DFT results

Sb2SSeI2 (P21/m) by PBE+D3(BJ) => harmonic average of the effective mass of holes over crystal directions 1.219 m0
Mg3SSe2 (I-4m2) by revPBE+D3(BJ) (remark: doubtful) => harmonic average of the effective mass of holes over crystal directions 0.649 m0
AlScGaInO6 (R3), -0.5% [0001] uniaxial strain by DFT-PBEsol (remark: doubtful) => harmonic average of the effective mass of holes over crystal directions 1.981 m0
chromium(II) chloride (Pnn2), (001) biaxial strain, ε_∥ = -2.4%, ε_⊥ = 0 by DFT-PBEsol => harmonic average of the effective mass of holes over crystal directions 3.911 m0, maximum site-projected spin moment 3.224 μ_B, strain-induced change in total energy 2.889 meV per atom, average in-plane stress (σ_xx + σ_yy)/2 (tensile > 0) -0.964 GPa [expt.: unstrained CrCl2 (distorted rutile, Pnnm): ordered moment 3.86 μB (for Cr)]
Ti2CaBaO6 (Amm2), (001) in-plane biaxial strain of -1.5% by DFT-r2SCAN (remark: doubtful) => harmonic average of the effective mass of holes over crystal directions 1.296 m0
Al5Ga3N8 (Cm), (001) in-plane biaxial strain of -1.5% by DFT-PBE => harmonic average of the effective mass of holes over crystal directions 0.652 m0
Co4AlLiSe8 (F-43m) by DFT-r2SCAN => harmonic average of the effective mass of holes over crystal directions 0.758 m0, G_H 41.46 GPa, Young's modulus (Voigt–Reuss–Hill average) 106.4 GPa, C11 121.9 GPa, C12 62.12 GPa
BeNaAs (F-43m) by DFT-PBEsol => harmonic average of the effective mass of holes over crystal directions 0.210 m0
AlGa5N6 (Cm), (100) in-plane biaxial strain of +4.5% by RPBE => harmonic average of the effective mass of holes over crystal directions 0.356 m0, strain-induced change in total energy 47.62 meV per atom, average in-plane stress (σ_xx + σ_yy)/2 (tensile > 0) 13.34 GPa
In3Ga2ScN6 (C2/m), +2% [001] uniaxial strain by DFT-r2SCAN => harmonic average of the effective mass of holes over crystal directions 0.619 m0, strain-induced change in total energy 4.208 meV per atom, uniaxial stress (tension positive) 5.935 GPa
W2SSe3 (P-3m1) by DFT (LDA) => harmonic average of the effective mass of holes over crystal directions 0.810 m0
W3MoS8 (Imm2) by PBE+D3(BJ) => harmonic average of the effective mass of holes over crystal directions 0.660 m0
HfSrBaGeO6 (F-43m) by DFT-PBE (remark: doubtful) => harmonic average of the effective mass of holes over crystal directions 1.153 m0
GaBP2 (R3m) by DFT-PBEsol => harmonic average of the effective mass of holes over crystal directions 0.260 m0
SnGeN2 (Ima2), (001) biaxial strain, ε_∥ = -2.25%, ε_⊥ = 0 by DFT-PBEsol => harmonic average of the effective mass of holes over crystal directions 0.527 m0, strain-induced change in total energy 12.81 meV per atom, average in-plane stress (σ_xx + σ_yy)/2 (tensile > 0) -6.713 GPa
Pb2ScTaO6 (P4/mmm) by DFT-r2SCAN (remark: doubtful) => harmonic average of the effective mass of holes over crystal directions 0.518 m0
GeSiO4 (P-421m), at 2.5 GPa by DFT-PBE => harmonic average of the effective mass of holes over crystal directions 1.308 m0
TiFe2PbO6 (R3), same cell size and shape as PbFe2SnO6 by PW91 => harmonic average of the effective mass of holes over crystal directions 1.824 m0, maximum site-projected spin moment 3.800 μ_B
titanium orthosilicate (F-43m) by AM05 (remark: doubtful) => harmonic average of the effective mass of holes over crystal directions 1.628 m0
Al2GaP3 (I-4m2) by rSCAN => harmonic average of the effective mass of holes over crystal directions 0.315 m0
Al3In5N8 (P3m1), (0001) in-plane biaxial strain of -0.8% by DFT-PBE => harmonic average of the effective mass of holes over crystal directions 0.260 m0, strain-induced change in total energy 1.753 meV per atom, average in-plane stress (σ_xx + σ_yy)/2 (tensile > 0) -2.288 GPa
Hf3Si3N8 (P-6) by DFT-r2SCAN => harmonic average of the effective mass of holes over crystal directions 3.735 m0
MgCdZn2O4 (P3m1) by WC => harmonic average of the effective mass of holes over crystal directions 0.526 m0
cubic lithium bismuthide by DFT-PBE => harmonic average of the effective mass of holes over crystal directions 0.218 m0
Pb2SeTe (Pm), +3% biaxial strain in the (010) plane by DFT-PBE => harmonic average of the effective mass of holes over crystal directions 0.241 m0, average in-plane stress (σ_xx + σ_yy)/2 (tensile > 0) 1.352 GPa
lead zirconate (I4/m) by PBEsol+U => harmonic average of the effective mass of holes over crystal directions 1.157 m0
Al2YLaO6 (I-42m), -3% [001] uniaxial strain by DFT-PBE (remark: doubtful) => harmonic average of the effective mass of holes over crystal directions 2.145 m0
AlGa2InSe4 (P3m1), (0001) biaxial strain, ε_∥ = +2%, ε_⊥ = 0 by DFT (LDA) => harmonic average of the effective mass of holes over crystal directions 0.148 m0
ScInO3 (R-3c) by DFT-r2SCAN => harmonic average of the effective mass of holes over crystal directions 0.829 m0
cubic barium titanate (Pm-3m), (111) in-plane biaxial strain of +2% by DFT-PBE => harmonic average of the effective mass of holes over crystal directions 1.209 m0, strain-induced change in total energy 10.79 meV per atom, average in-plane stress (σ_xx + σ_yy)/2 (tensile > 0) 6.726 GPa
CuLiI2 (Pmn21) by DFT-PBE => harmonic average of the effective mass of holes over crystal directions 0.697 m0
Mo2WS4Se2 (P3m1), +1.5% [1-100] uniaxial strain by rev-vdW-DF2 => harmonic average of the effective mass of holes over crystal directions 0.892 m0, strain-induced change in total energy 2.444 meV per atom, uniaxial stress (tension positive) 2.859 GPa